DFT results

Formula & Symmetry & Case & Method & Remark & Result \\
\hline
dissociative ionization of gas-phase PtBr$_2$(CO)$_2$ by electron impact to give PtBr(CO)$_2$⁺ + Br + 2e⁻ & - & - & ωB97M-V//ωB97X-D3(BJ) & not checked against measurements & E$_{th}$ (thermochemical, 0 K) 11.11 eV \\
Si (elemental silicon) & Fd$\bar{3}$m, #227 & sheared along [1$\bar{1}$0] on (111), cell otherwise free to relax & DFT-r2SCAN & this method missed its lab check & ideal shear strength (ISS) taken as the first peak in true stress 10.4 GPa; theoretical strength as a fraction of the shear modulus (τ$_{th}$/μ) 0.172 \\
bare Co(0001) surface & - & O atom (bonded to C, and to 2 Co of the surface) of intact adsorbed acetic acid, areal coverage of 1.19 per square nanometer & RPBE ΔSCF on r2SCAN+rVV10 geometries & - & O 1s core-electron binding energy (CEBE) from E$_F$ on a scale anchored to one measured line 532.62 eV \\
bare WC(0001), ending in W & - & etch step ClF3(g) → Cl (on 3 W) + 3 F (each on 3 W) (ClF3 breaking its Cl-F bond), 0.88 nm² surface cell & RPBE//r2SCAN+rVV10 & not checked against measurements & product energy with respect to the separated reactants -10.77 eV \\
polar orthorhombic (Pca21) ZrO2 with Mg on 3.12% of the cation sites and compensating vacancies on 1.56% of the O sites & - & (001) film at +2% biaxial strain, one quasi-random Zr31MgO63 cell, uniform polarization reversal through the tetragonal structure & DFT-r2SCAN & not checked against measurements; the tetragonal structure is no minimum here, so the path may pass by others & energy offset of the reversed-polarization state from the starting state, without dopant migration 7.9 meV per formula unit; P$_s$ along c (ΔP/2) 38.8 μC/cm2 \\
Ga$_2$O$_3$ in the amorphous state & - & O atom (neighbours Ga at 1.92 Å (which has 5 O), Ga at 1.96 Å (3 O), Ga at 2.03 Å (5 O), Ga at 2.10 Å (5 O); 3.53 Å from the defect) at an O vacancy (charge 0; the missing O was bonded to 3 Ga; nearest metals Ga at 1.2 Å, Ga at 1.9 Å, Ga at 2.5 Å, Ga at 3.3 Å and Ga at 3.4 Å) & r2SCAN with a full core hole & such values missed their lab check; a learned potential made the glass; includes a lasting rearrangement of the glass & O K-edge XAS onset shift vs. the same atom in the defect-free structure 0.51 eV; O K-edge XANES centroid shift (same atom, with defect minus without) 0.18 eV \\
AlH(EtCp) adsorbed on Al/Ir-terminated IrAl(110) & - & - & rev-vdW-DF2 & - & Al–H bond length in the adsorbate 1.60 angstrom \\
P42/nmc tetragonal Hf$_{0.5}$Zr$_{0.5}$O$_2$, Y on 12.5% of cation sites, compensating O vacancies on 3.12% of O sites & - & lattice-matched to the polar phase's (001) plane under +2% biaxial strain, own minimum-energy orientation, cation disorder from a single Hf$_{14}$Zr$_{14}$Y$_4$O$_{62}$ SQS & DFT-PBEsol & not checked against measurements; the tetragonal cell is distorted, and is tetragonal only on average & direction-averaged optical permittivity 5.10 \\
pristine W(110) & - & tetrakis(dimethylamido)hafnium adsorbed on a full inhibitor layer of butyl(dimethylamino)dimethylsilane (bound by SiMe2(nBu)(NMe2) → SiC8H20N* + ½ H2; 2.0 per nm²), 1.48 nm² supercell & transition-state theory on rev-vdW-DF2//r2SCAN+rVV10 & not checked against measurements; with estimated vibrations & Arrhenius activation energy E$_a$,des for desorption of the intact molecule, T = 250 °C 0.70 eV; common logarithm of k$_{des}$ in s⁻¹ for the molecularly adsorbed species leaving intact at 150 °C 10.7; common logarithm of k$_{des}$ in s⁻¹ for the molecularly adsorbed species leaving intact at 250 °C 12.4 \\
alpha-gallium mononitride & - & niobium at the gallium position (NbGa), N$_{defect}$ = 1e20 cm^-3, charge state +2, free-carrier scattering omitted & PBEsol (partly with r2SCAN force constants) + T-matrix and Boltzmann transport & the same calculation in r2SCAN missed its lab check on dopants that give free carriers; the defect's scattering is probably a little low; from a small supercell, whose images affect the defect strongly & in-plane (⊥ c) lattice thermal conductivity at 300 K 149 W/m·K; lattice contribution to the thermal conductivity in the c direction at 300 K 132 W/m·K \\
Mo(cyclo-CCHCHCHCHCH)* → Mo* + cyclo-CCHCHCHCHCH* on Mo(321) & - & - & rev-vdW-DF2 & this method puts whole depositions too far uphill & energy of reaction with all species adsorbed separately 0.31 eV \\
amorphous In-Ga-Zn oxide (In:Ga:Zn = 1:3:6) & - & Zn atom (bonded to 3 O and 1 H; to 4 O without the defect; 2.20 Å from the defect) at an O vacancy holding two H (charge 0; as two H on metals; the missing O was bonded to 1 In, 1 Ga and 2 Zn; nearest metals Ga at 1.8 Å, Zn at 1.8 Å, Zn at 2.5 Å, In at 2.9 Å and Zn at 3.5 Å) & DFT-r2SCAN & not checked against measurements; a learned potential made the glass; includes a lasting rearrangement of the glass; with the core hole its sign may differ & Zn 1s binding energy shift without final-state effects, relative to the Zn average in the defect-free film 0.74 eV; Zn 1s BE shift (initial state only, same atom, defective minus pristine) 1.11 eV \\
tetragonal (P42/nmc) Hf0.5Zr0.5O2 with Ga on 12.5% of the cation sites and Nb on 12.5% of the cation sites & - & stress-free, one quasi-random Hf12Zr12Ga4Nb4O64 cell & r2SCAN+rVV10 & the tetragonal cell is distorted, and is tetragonal only on average & Ga effective coordination number 4.5; mean bond length at Ga sites 1.915 angstrom; Hf effective coordination number 6.3; mean bond length at Hf sites 2.112 angstrom; Zr effective coordination number 6.3; mean bond length at Zr sites 2.130 angstrom \\
bare Ge(100) slab with buckled Ge–Ge dimers in p(2×2) periodicity & - & reaction SiHCl3 → SiHCl2* + Cl*, supercell area 1.28 nm², p$_{gas}$ = 10 Pa & transition-state theory on r2SCAN+rVV10 & this method missed its lab check on sticking probabilities; a lower path may exist; the product can fall back, so it assumes a further step that takes 1 s & log10(r$_{net}$ / s⁻¹) per site at 150 °C, competing reactions neglected -0.3; log10(r$_{net}$ / s⁻¹) per site at 250 °C, competing reactions neglected -0.2; log10(r$_{net}$ / s⁻¹) per site at 350 °C, competing reactions neglected -0.2; log10(r$_{net}$ / s⁻¹) per site at 450 °C, competing reactions neglected -1.1 \\
gas-phase dissociation SiEtF⁻ → SiF⁻ + C2H5 & - & - & ωB97M-V//ωB97X-D3(BJ) & not checked against measurements & ΔE$_{diss}$(0 K) 2.68 eV \\
the gas-phase reaction Pt(CO)3(PH3) → Pt(CO)2(PH3) + CO & - & - & a collision-limit estimate on PBE0-D3(BJ) & not checked against measurements & log10 k$_∞$ (s⁻¹), upper bound, 200 °C 10.8; log10 k$_∞$ (s⁻¹), upper bound, 300 °C 12.2 \\